Computed values

crystal; symmetry; system; method; remark; result; expt.
C8H26Al2N4; P-1; -; r²SCAN+D3(BJ)-ATM; -; CBM effective mass 1.13 mₑ; -
Ru2Ni3Al3Si2; Amm2; +3% (001) biaxial strain; GGA-PBEsol; -; mean atomic volume 12.4 Å³/atom; -
Lu2GeO2; I4/mmm; -; r²SCAN; -; mean atomic volume 17.8 Å³/atom; -
Rb2PbF2I4; I4/mmm; keeping the Cs2PbF2I4 lattice; HSE06; -; computed smallest direct gap 1.296 eV; -
Sr2BaNbO6; C2/m; -; MACE-MPA-0 (machine-learned potential); -; ΔHf -2.72 eV/atom; -
tetragonal pentatungsten trisilicide; -; +1.6% biaxial strain parallel to (110), zero out-of-plane strain; MS-B86bl; -; computed VBM–CBM gap 0.00 eV; unstrained W5Si3 (I4/mcm): band gap 0 eV (a metal, no gap)
tantalum diarsenide; C2/m; [010]–[001] shear strain: +0.75%; WC; -; computed VBM–CBM gap 0.00 eV; -
Cr5Ru3; Cmmm; on the lattice of Cr5Fe3; GGA-PBEsol; -; "DOS near EF (about ±0.2 eV) 0.979 states/eV per atom; G_VRH 137.8 GPa; Young's modulus E in the Hill approximation 376.2 GPa; Poisson's ratio from the Hill-averaged bulk and shear moduli 0.365; longitudinal sound speed in the polycrystalline material 7.792 km/s; polycrystalline transverse sound velocity 3.592 km/s"; -
Mg2ZrAu2Ga2; R-3m; -; GGA-PBEsol; -; DOS near EF (about ±0.2 eV) 0.408 states/eV per atom; -
RuIrO4; Pmn21; -1.2% biaxial strain in the (001) plane; LDA; -; "strain energy Es 2.908 meV per atom; avg. in-plane stress (+ = tension) -3.902 GPa"; -
BaFe2As4O14; C2/c; -; r²SCAN; "not the ground state; doubtful"; harmonic mean of the directional hole effective masses 3.423 mₑ; -
C2H6N4S2; P21/c; -; r²SCAN+rVV10; -; CBM effective mass 3.37 mₑ; -
Nb4Au; Fmmm; uniaxial strain ∥ [001]: -1.2%; GGA-PBEsol; -; "DOS near EF (about ±0.2 eV) 0.901 states/eV per atom; strain energy Es 1.410 meV per atom; tension-positive uniaxial stress -1.888 GPa"; -
HfNbCrN3; C2/c; -; GGA-PBEsol; -; mean atomic volume 10.2 Å³/atom; -
KTaO2; P63/mmc; -; HSE06; -; computed VBM–CBM gap 2.17 eV; -
PdS5; C2/m; -; HSE06; -; computed VBM–CBM gap 0.97 eV; -